amorphous In-Ga-Zn oxide (In:Ga:Zn = 2:3:1), O atom (bonded to 2 In, 1 Ga and 1 Zn; to 2 In and 1 Zn without the defect; 3.85 Å from the defect) at an O vacancy with one H 4.2 Å away (charge -1; as H on metal; the missing O was bonded to 2 In and 2 Ga; the metals nearest to the vacant site are In at 1.6 Å, Zn at 1.8 Å, Ga at 1.9 Å, Ga at 3.1 Å and Ga at 3.6 Å); r2SCAN meta-GGA (remark: not checked against measurements; a learned potential made the glass; it may ionize in a larger cell; metals trap two of the electrons, and in HSE06 such forms are almost never as stable as charge +1; without the cell's charged background, about 0.2 eV higher per unit of positive charge; with the core hole its sign may differ); initial-state ΔBE(O 1s) vs. the O mean in the defect-free film: -0.10 eV; initial-state contribution to the O 1s binding energy shift, referenced to the same atom with no defect present: 0.09 eV